DFT results

Within AM05, ordered Al$_{0.25}$In$_{0.25}$Ga$_{0.5}$Sb (space group P-4m2, tetragonal) ((100) plane strained biaxially by -0.5%) is found to have an energy relative to the unstrained cell of 0.495 meV/atom and a mean in-plane stress, positive in tension of -0.523 GPa. Within PET-MAD-S 1.6+D3(BJ) (machine-learned potential), ordered Ge$_{0.5}$Sn$_{0.5}$S$_{1.5}$Se$_{0.5}$ (space group P3m1, trigonal) (-4.5% (0001) biaxial strain, out-of-plane dimension fixed) is found to have an energy relative to the unstrained cell of 53.18 meV/atom and a mean in-plane stress, positive in tension of -9.477 GPa.